DFT results

Task: estimate the PBEsol result for Li2NiGe in F-43m.
Answer: density ρ 5.08 g/cc and N(E_F) 0.42 per eV per atom

Task: estimate the r2SCAN result for LaScCo4B4 in P4/mmm.
Answer: density ρ 6.62 g/cc, E_hull (compound itself excluded from the hull) 4 meV atom⁻¹, E_coh per atom 5.66 eV per atom and N(E_F) 0.30 per eV per atom

Q: What does r2SCAN give for Hg2Zn2(SO4)3 in C2/c?
A: The density ρ is 5.29 g/cc, the E_hull (compound itself excluded from the hull) is 31 meV atom⁻¹ and the E_coh per atom is 3.81 eV per atom.

Task: estimate the r2SCAN+rVV10 result for NaAuTe in Cmcm.
Answer: density ρ 6.84 g/cc, E_hull (compound itself excluded from the hull) 37 meV atom⁻¹ and E_coh per atom 3.03 eV per atom

Task: estimate the r2SCAN result for AlSn4Ta3O13 in P1.
Answer: density ρ 7.26 g/cc, E_hull (compound itself excluded from the hull) 36 meV atom⁻¹ and E_coh per atom 6.14 eV per atom

Task: estimate the BEEF-vdW result for BaAgP in P63/mmc.
Answer: density ρ 5.67 g/cc

Task: estimate the r2SCAN+rVV10 result for potassium hexafluorophosphate in R-3.
Answer: density ρ 3.09 g/cc, E_hull (compound itself excluded from the hull) -204 meV atom⁻¹ and E_coh per atom 4.29 eV per atom
When KPF6 (phase not stated) is measured, the density is 2.55 g/cm³ (298 K).

Q: What does r2SCAN give for YOSe in P4/nmm?
A: The density ρ is 5.48 g/cc, the E_hull (compound itself excluded from the hull) is 138 meV atom⁻¹, the E_coh per atom is 5.88 eV per atom and the N(E_F) is 0.12 per eV per atom.